Calculated properties

1. trigonal CuScS2(11-20) on an orthorhombic MgB7(011) substrate: r2SCAN+rVV10 with HSE06 band edges valence band offset E_v(CuScS2) − E_v(MgB7) -0.16 eV, conduction band offset E_c(CuScS2) − E_c(MgB7) -0.46 eV